DFT results

crystal & space group & system & functional & remark & Voronoi spin population of the atom [electrons] \\
\hline
monoclinic HfO2 & P21/c & S on O's site next to Y on Hf's site, charge 0, spin 1/2, on the O site with 3 Hf at a mean 2.08 Å, about C1 symmetry, nucleus: Hf with 7 O at 2.06 to 2.27 Å and 1 S at 2.76 Å, 2.76 Å from the atom with the most spin & PBEsol on HSE06 geometries & this charge is never the stable one & -0.004 \\